Computed values

When the point defect Si_C^{0} (site 5 of 6) in TaSiC2 in P3m1 (36-atom cell) is calculated with PBEsol, the mean outward shift of the defect site's first shell of neighbours is 0.354 Å and the largest shift of a host atom is 0.662 Å.